DFT results

Calculations on a free-standing (010) film of 6 cation layers cut from monoclinic (P21/c) Hf0.5Zr0.5O2 (Hf and Zr in alternate planes, with 3 H2O taken up on each face per 27 Å² cell) with r2SCAN+rVV10 (remark: not checked against measurements; some molecules are loosely bound and turn easily; sensitive to the arrangement of H) yield a change from the bulk in the spacing between cation layers 1 and 2 (counted from the face with the higher vacuum level) of 0.3 %, a change from the bulk in the spacing between cation layers 2 and 3 (counted from the face with the higher vacuum level) of 0.1 %, a change from the bulk in the spacing between cation layers 3 and 4 (counted from the face with the higher vacuum level) of 0.0 %, a change from the bulk in the spacing between cation layers 4 and 5 (counted from the face with the higher vacuum level) of 0.1 % and a change from the bulk in the spacing between cation layers 5 and 6 (counted from the face with the higher vacuum level) of 0.2 %. With r2SCAN+rVV10, we obtain for a free-standing (010) film of 6 cation layers cut from polar orthorhombic (Pca21) ZrO2 (polar axis c, at -1.5% biaxial strain, bare) (remark: this method missed its lab check) a change from the bulk in the spacing between cation layers 1 and 2 (counted from the surface, mean of both faces) of -2.7 %, a change from the bulk in the spacing between cation layers 2 and 3 (counted from the surface, mean of both faces) of 0.3 % and a change from the bulk in the spacing between cation layers 3 and 4 (counted from the surface, mean of both faces) of -0.4 %. Calculations on an unsupported (001) nanosheet comprising 6 cationic layers of orthorhombic Pca21-HfO₂ (c-axis polarization, 26 Å² cell, 3 H₂O added to each surface, 1 H⁺ relocated from the positively poled to the negatively poled surface) with r2SCAN+rVV10 (remark: not checked against measurements) yield a change from the bulk in the spacing between cation layers 1 and 2 (counted from the polarization's positive face) of -0.2 %, a change from the bulk in the spacing between cation layers 2 and 3 (counted from the polarization's positive face) of -0.5 %, a change from the bulk in the spacing between cation layers 3 and 4 (counted from the polarization's positive face) of -0.2 %, a change from the bulk in the spacing between cation layers 4 and 5 (counted from the polarization's positive face) of 0.0 % and a change from the bulk in the spacing between cation layers 5 and 6 (counted from the polarization's positive face) of -0.8 %. Calculations on a freestanding (111) film of cubic-phase CeO₂ (fluorite, space group Fm-3m) with a thickness of 5 cation layers (clean surface) with r2SCAN+rVV10 (remark: this method missed its lab check) yield a change from the bulk in the spacing between cation layers 1 and 2 (counted from the surface, mean of both faces) of -0.7 % and a change from the bulk in the spacing between cation layers 2 and 3 (counted from the surface, mean of both faces) of 0.1 %. Calculations on a free-standing β-Ga₂O₃ (010) slab (C2/m phase) with 10 cation layers (3 adsorbed HCl per face per 69 Å² surface unit cell, indices based on a 12.2 × 3.0 × 5.8 Å unit cell) with r2SCAN+rVV10 (remark: not checked against measurements; sensitive to the arrangement of H) yield a change from the bulk in the spacing between cation layers 1 and 2 (counted from the face with the higher vacuum level) of 3.2 %, a change from the bulk in the spacing between cation layers 2 and 3 (counted from the face with the higher vacuum level) of -1.7 %, a change from the bulk in the spacing between cation layers 3 and 4 (counted from the face with the higher vacuum level) of 1.5 %, a change from the bulk in the spacing between cation layers 4 and 5 (counted from the face with the higher vacuum level) of -1.0 %, a change from the bulk in the spacing between cation layers 5 and 6 (counted from the face with the higher vacuum level) of 0.3 % and a change from the bulk in the spacing between cation layers 6 and 7 (counted from the face with the higher vacuum level) of -0.4 %.